r²SCAN on HSE06 geometries run on bixbyite In2O3 (space group Ia-3), As replacing O (AsO), charge +2, spin 1/2, about C1 symmetry, nucleus: In with 5 O at 2.08 to 2.22 Å and 1 As at 2.70 Å, 2.7 Å from the atom with the most spin (remark: this charge is never the stable one) finished: ¹¹⁵In nuclear quadrupole coupling constant = 133 MHz, local spin population from Voronoi analysis = 0.027 electrons